Simulation summary

Compound & Symmetry & Case & Method & Remark & Substitution energy E$_{sub}$ [eV] \\
\hline
Zr$_2$TiGeO$_8$ & P2 & Pd$_\text{Ge}$ center, 1 of 4 replaced & r2SCAN+D3(BJ) & doubtful: it includes the strain energy of another functional's geometry & 4.89 \\